When Mg on Zr's site next to Ta on Zr's site in monoclinic ZrO2 (P21/c) (in its lowest form at each charge) is calculated with r2SCAN meta-GGA (remark: its two charges lie on unlike sites or axes; one charge would lose its carrier to a band; not checked against measurements), the (−/2−) CTL above the VBM is 4.23 eV, the pressure derivative of the (-1/-2) level position above the valence-band maximum is 13 meV/GPa and the pressure coefficient of the (-1/-2) transition level relative to the conduction band, as depth below the CBM is -13 meV/GPa.

When a 5-atom Co cluster on hydroxylated monoclinic HfO$_{2}$($\bar{1}$11), with 2.3 terminal OH and 2.3 bridging OH per nm² (most stable isomer not lying flat on the surface) is calculated with r2SCAN+rVV10, the minimum Co–Co distance within the cluster is 2.21 Å, the nearest-neighbour distance to surface O is 1.97 Å, the q$_{B}$(cluster) is 0.44 e, the Hirshfeld-partitioned net spin moment on the supported cluster is 9.2 μB and the cluster/support interaction energy with the isolated cluster kept at its adsorbed geometry (positive for attraction) is 4.64 eV.

When a Ru interstitial defect in 4H-CSi (total spin moment of 1 μB in the +1 charge state and 0 μB in the 0 charge state, with a metastable structure in the 0 charge state) is calculated with HISS (remark: one charge is never the lowest (negative U); a lower electronic state was found; such values missed their lab check), the E$_{rel}$ (q = +1, from the q = 0 geometry) is 0.88 eV, the dimensionless Huang–Rhys coupling constant S for the defect relaxing in charge state +1 from its charge 0 geometry is 31, the ħω_eff, charge state q = +1, along the +1/0 configuration coordinate is 26 meV, the E$_{rel}$ (q = 0, from the q = +1 geometry) is 0.65 eV, the dimensionless Huang–Rhys coupling constant S for the defect relaxing in charge state 0 from its charge +1 geometry is 21 and the ħω_eff, charge state q = 0, along the +1/0 configuration coordinate is 27 meV.

We ran r2SCAN meta-GGA on Ga-site Mn in Al$_{3}$GaP$_{4}$ (P$\bar{4}$3m) (ordered alloy) and found that its Bader charge on Mn for defect charge state q = +1 is 0.99 e, its Bader charge on Mn for defect charge state q = 0 is 1.02 e and its Bader charge on Mn for defect charge state q = -1 is 1.01 e.

When a single Ru adatom at a close-packed step on vicinal Nb(110) is calculated with transition-state theory on RPBE with PBEsol's prefactor (remark: the same calculation in r2SCAN+rVV10 missed its lab check on barriers; the adatom is metastable, as it's lower once it enters or rearranges the surface; the slab's magnetism may be an artefact), the hopping rate per path for step descent at 25 °C is 2.5e-12 s⁻¹, the hopping rate per path for step descent at 100 °C is 1.5e-07 s⁻¹, the hopping rate per path for step descent at 250 °C is 0.041 s⁻¹ and the hopping rate per path for step descent at 400 °C is 43 s⁻¹.

When H_i point defect near the interface of a-La$_{2}$O$_{3}$ on a-SiO$_{2}$ (a-La$_{2}$O$_{3}$ side, 1.6 Å from interface 2, nearest neighbors 1 La and 1 O (q = +1), 3 La (q = -1)) is calculated with HSE06 hybrid DFT (remark: one site in one model; this method missed its lab check; includes rebonding), the configuration coordinate displacement ΔQ for the +1/-1 transition is 11.4 amu^½ Å.

We ran HSE06 hybrid DFT on Sb on Mg's site in MgAl2O4 spinel (Fd-3m) and found that its ZPL energy for electron capture by the +2 charge state is 4.42 eV, its d$_{FC}$ (electron capture, initial charge state +2) is 1.31 eV, its average phonon energy ⟨ħω⟩ for electron trapping at a defect of charge +2 is 90 meV, its lower bound on the Huang–Rhys factor S for electron capture in charge state +2 is 14.6, its classical electron capture barrier ΔE$_{b}$ (initial charge +2) is 1.84 eV and its emission maximum assuming radiative electron capture by a center of charge +2 is 3.11 eV.

We ran r2SCAN+rVV10 on a C atom (bonded to H, 2 C and Ru; C-C 1.42 to 1.52 Å, C-Ru 2.23 Å; one of 2 alike) of intact adsorbed RuCp2 on GaN(10$\bar{1}$0) (clean surface) (at a coverage of 1.01/nm²) (remark: partly dissociated, with a bond stretched by over 18%) and found that its C–H bond length is 1.08 Å and its vertical position with respect to the top non-H surface atom prior to adsorption is 2.3 Å.

We ran r2SCAN+rVV10 on a top Sr atom (originally bonded to 7 F) carrying 2 NH2 (the surface has 2 F fewer) on SrF2(111) (1.29 nm² cell) and found that its Bader charge of the Sr atom is 1.69 e, its sum of the Bader charges of the ligands is -1.61 e, its outward shift of the Sr atom is 0.01 Å, its shortest Sr–surface bond length is 2.47 Å and its number of bonds anchoring the strontium atom to the surface that remain is 5.

We ran RPBE//rev-vdW-DF2 on CH$_{3}$C(ads) → CH$_{2}$C(ads) + H(ads) on Al-terminated Ni$_{2}$Al$_{3}$(10$\bar{1}$1) (remark: not checked against measurements) and found that its reaction energy for separately adsorbed reactants and products is 0.35 eV.

We ran r2SCAN meta-GGA on vacancy-assisted Pd migration in NTi$_{2}$ (P4$_{2}$/mnm) (substitutional on the Ti site, paired with V_Ti) (remark: not checked against measurements; activation energies built on it missed their lab check) and found that its 3D migration barrier is 2.33 eV and its energy of the highest solute–vacancy exchange transition state above the lowest-energy solute–vacancy pair is 1.07 eV.

We ran rev-vdW-DF2 on r2SCAN+rVV10 geometries on the reaction Si-O + H2 → Si-H + H-O of one molecule with one Si-O bond in non-crystalline SiOₓ of composition x = 1.75 (Si$_{40}$O$_{70}$ cell) (site-averaged over 3 representative bonds) (remark: barely checked against measurements; the glass is a bond-switching model; probably about 0.2 eV too low, to judge by coupled cluster on molecules) and found that its E(TS) − E(free molecule) − E(empty glass) is 2.69 eV and its activation energy E$_{a}$ from the lowest-energy pre-reaction state at the bond is 2.60 eV.

We ran DD-RSH-CAM on C-site Pb in CN$_{4}$Si$_{2}$ (Aea2) (remark: spin-orbit coupling matters here, and is left out; a charge may not be stable; the carriers may be the host's own) and found that its (2−/3−) CTL above the VBM is 6.79 eV and its (2−/3−) CTL below the CBM is 0.67 eV.

We ran RPBE//rev-vdW-DF2 on CH2CHCH adsorbed on Si-terminated MnP-type RhSi(011) (axes b < a < c) precovered with 10.1 Si per nm² (1.58 nm² cell) (remark: the same calculation in rev-vdW-DF2 missed its lab check on clean surfaces; the search may have missed a lower arrangement of the layer) and found that its reaction energy of formation from gaseous CH$_{4}$ and gaseous H$_{2}$ is 3.30 eV and its ΔE$_{ads}$ relative to the clean surface (positive = weaker adsorption) is -0.21 eV.

We ran harmonic transition-state theory on optB88-vdW//rev-vdW-DF2 on the step in which adsorbed MoI$_{4}$ and adsorbed SiI$_{3}$ react to give adsorbed MoI$_{3}$ and adsorbed SiI$_{4}$ on Si-terminated Mo$_{5}$Si$_{3}$(110) (remark: the same calculation in rev-vdW-DF2 missed its lab check on barriers; close to its periodic image, so may depend on the cell's size; the saddle is only one stage's, and another may be higher; a much lower path may exist; DFT didn't follow the whole path) and found that its log10 of the forward rate coefficient in s⁻¹ per surface site at 200 °C, for unit coverages of the reactants is -8.4, its log10 of the forward rate coefficient in s⁻¹ per surface site at 300 °C, for unit coverages of the reactants is -4.6 and its log10 of the forward rate coefficient in s⁻¹ per surface site at 400 °C, for unit coverages of the reactants is -2.0.

We ran DFT (PBEsol) on the band of the rock of CH3 bonded to C (mixed with the C-C stretch of CH3 bonded to C; the 3rd highest in wavenumber of 5 such; 6 modes per cell) at the reacting site after the step O-H* + Hf(OiPr)4 → O-Hf(OiPr)3* + iPrOH on α-cristobalite SiO$_{2}$(101) surface with 4.9 single silanol groups per nm² (lateral cell size 1.6 nm²) (remark: not checked against measurements; another conformer than in r2SCAN+rVV10; the product may have lower forms) and found that its surface-normal component of the infrared intensity per cell is 10 km/mol.

We ran harmonic transition-state theory on rev-vdW-DF2 on the reaction Mo(CH2CHCH2)Cp(CO)2* + O* → Mo(cyclo[CCHCHCHCH])(CH2CHCH2)(CO)2* + OH* on Mo(110) (remark: this method missed its lab check on barriers; an adsorbate's ring lies on the surface, and has nearly left its metal) and found that its log10(k$_{rev}$/s⁻¹) at 300 °C, per site at unit coverages is 2.0.

We ran HSE06 hybrid DFT on an O vacancy with added N near the interface of amorphous HfO2 on amorphous SiO2 (2.0 Å into the amorphous HfO2 from interface 1) (remark: one site in one model) and found that its M$_{tot}$ (spin) for charge state -1 is 0.00 μB, its shortest bond length of the N atom, to Hf, charge state -1 is 2.128 Å and its IAO-based partial atomic charge on N at total charge -1 is -0.95 e.

We ran HSE06 on r2SCAN geometries on an O atom (bonded to 1 In, 1 Ga and 2 Zn; 3.26 Å from the defect) at an O vacancy (charge +2; the missing O was bonded to 2 Ga and 1 Zn; nearest metals Ga at 1.9 Å, Zn at 2.1 Å, Ga at 2.6 Å, Ga at 3.2 Å and Zn at 3.3 Å) in a-In–Ga–Zn–O with cation ratio In:Ga:Zn = 1:3:2 (remark: such values missed their lab check; a learned potential made the glass) and found that its electric quadrupole coupling constant C_Q of the O-17 nucleus is 3.90 MHz.

We ran HSE06 on r2SCAN geometries on an O atom (bonded to 4 In; 3.28 Å from the defect) at an O vacancy (charge +2; the missing O was bonded to 3 In and 1 Zn; nearest metals In at 2.2 Å, In at 2.3 Å, Zn at 2.7 Å, In at 2.7 Å and In at 3.4 Å) in amorphous In-Zn oxide (In:Zn = 5:1) (remark: such values missed their lab check; a learned potential made the glass) and found that its electric quadrupole coupling constant C_Q of the O-17 nucleus is -2.41 MHz.

We ran r2SCAN meta-GGA on Si diffusion along the Σ3 (110) twist grain boundary in bcc W (remark: this method missed its lab check) and found that its E(substitutional Si) − E(most stable Si state there) is 0.00 eV and its ΔE(Si_W–V_W) vs. the lowest-energy Si configuration there is 2.60 eV.

We ran ωB97M-V/C-PCM//B3LYP-D4 on the aqueous cleavage of the Si-Ge bond of SiH(OH)2-GeH3 (a cluster model of SiGe) by OH⁻ with N(CH3)4⁺ (3 further explicit waters, etchant at 1 mol/L, its parts already together, associative path) (remark: this method missed its lab check; in ωB97M-V/SMD it lies below a neighboring minimum, so is no barrier from that side) and found that its free energy of the second transition state (Si–Ge bond breaking) relative to the isolated reactants at 25 °C is -21.2 kJ mol⁻¹.

When gaseous Co(acac)(C2H4) (name: (acetylacetonato)(ethylene)cobalt) is calculated with ωB97M-V//ωB97X-D3(BJ), the contribution of cobalt 3d atomic orbitals to the molecular orbital holding the excess electron in the relaxed anion is 84 %, the contribution of cobalt 4s atomic orbitals to the molecular orbital holding the excess electron in the relaxed anion is 10 % and the RMS orbital radius of the additional electron in the relaxed negative ion is 1.1 Å.

We ran r2SCAN with a full core hole on an O atom (of a hydroxyl; neighbours Ga at 1.93 Å (which has 4 O), Zn at 2.13 Å (4 O), Zn at 2.19 Å (4 O); H at 0.993 Å; 0.99 Å from the defect) at interstitial H (charge +1; as a hydroxyl; nearest metals Zn at 2.4 Å, Ga at 2.5 Å, Zn at 2.6 Å, Ga at 2.6 Å and Zn at 2.8 Å) in a-GaZnO (Ga:Zn = 1:5) (1 eV line broadening, absolute energy scale set by the measured peak of ZnO) (remark: such values missed their lab check; a learned potential made the glass) and found that its leading-edge position of the O K-edge XAS at σ$_{abs}$ = 0.25 Mb is 534.23 eV, its intensity-weighted mean energy of the O K-edge absorption (528–548 eV) is 539.32 eV, its oxygen K-edge absorption peak energy (1st of 2 peaks) is 538.8 eV and its O K-edge photoabsorption peak location (no. 2 of 2) is 546.7 eV.

We ran optB86b-vdW on r2SCAN geometries on Rh dissolved in Ta (Im$\bar{3}$m) (remark: the same calculation in r2SCAN missed its lab check) and found that its activation energy for interstitial diffusion at equilibrium, referenced to the most stable site is 4.31 eV.

When an O atom (neighbours In at 2.14 Å (which has 5 O), In at 2.15 Å (6 O), In at 2.21 Å (5 O), In at 2.38 Å (6 O); 2.42 Å from the defect) at an O vacancy (charge 0; the missing O was bonded to 4 In; nearest metals In at 2.0 Å, In at 2.2 Å, In at 2.5 Å, In at 2.5 Å and In at 3.4 Å) in amorphous-phase In$_{2}$O$_{3}$ is calculated with r2SCAN ΔSCF (remark: not checked against measurements; a learned potential made the glass; it may ionize in a larger cell), the ΔE$_{B}$(O 1s) with respect to the pristine-film O average is -0.25 eV.

We ran HSE06 on r2SCAN geometries on a Zn atom (bonded to 4 O; 3.25 Å from the defect) at an O vacancy (charge 0; the missing O was bonded to 2 In and 2 Zn; nearest metals Zn at 1.7 Å, In at 2.1 Å, In at 2.1 Å, Zn at 2.7 Å and Zn at 3.3 Å) in a-InZnO (In:Zn = 1:2) (remark: such values missed their lab check; a learned potential made the glass; it may ionize in a larger cell) and found that its ⁶⁷Zn quadrupolar coupling constant C_Q is 24.7 MHz.

We ran DFT (PBEsol) on the band of the symmetric N-H stretch of NH2 bonded to Hf (3 modes per cell) at the reacting site after the step N-HfCl(NH2)2* + NH3 → N-Hf(NH2)3* + HCl (earlier: HfCl4 binds at N-H and loses Cl as HCl, then NH3 replaces the grafted group's Cl with NH2, releasing HCl (twice)) on β-Si$_{3}$N$_{4}$(0001) covered with NH$_{2}$ (6.0 nm⁻²) and NH (6.0 nm⁻²) (lateral cell size 1.5 nm²) (remark: such values missed their lab check in r2SCAN+rVV10; the product may have lower forms) and found that its intensity-weighted mean harmonic frequency is 3397 cm-1.

When a supported Nb_3 cluster on a graphene sheet (adsorbed without reacting with the surface) is calculated with rev-vdW-DF2 (remark: the same calculation in r2SCAN+rVV10 missed its lab check), the relative energy of the upright or heaped isomer with respect to the flat-lying isomer is 1.12 eV.

When the added Al atom (originally bonded to 5 F) carrying 2 OiPr (the surface has 2 F fewer) on α-AlF$_{3}$(01$\bar{1}$2) with one extra AlF$_{3}$ formula unit (lateral cell area of 1.92 nm²) is calculated with r2SCAN+rVV10, the Bader charge of the Al atom is 2.62 e, the sum of the Bader charges of the ligands is -1.62 e, the outward shift of the Al atom is -0.06 Å, the shortest Al–surface bond length is 1.87 Å and the number of bonds anchoring the aluminum atom to the surface that remain is 2.

When Al-site Be in AlAs$_{8}$Ga$_{7}$ (F$\bar{4}$3m) (ordered alloy, chemical potentials referenced to the elemental phases) is calculated with HSE06 hybrid DFT (remark: not checked against measurements), the defect formation energy E^f for a mid-gap Fermi level is 0.65 eV, the q minimizing the formation energy E$_{f}$(q) at E$_{F}$ = E$_{g}$/2 above the VBM is -1 e and the formation energy at the VBM for charge state -1 is 1.39 eV.

We ran r2SCAN meta-GGA on dissolved Cd in WSi2 (I4/mmm) (rich limits set by the pure elements or spontaneous vacancies, ignoring other compounds) (remark: this method missed its lab check; may not be converged with the cell's size; this route is in doubt) and found that its activation energy for Si-vacancy-mediated diffusion at equilibrium under W-rich conditions, referenced to the most stable site is 2.50 eV and its equilibrium activation energy for diffusion by the Si vacancy mechanism, relative to its most stable site (Si-rich limit) is 2.97 eV.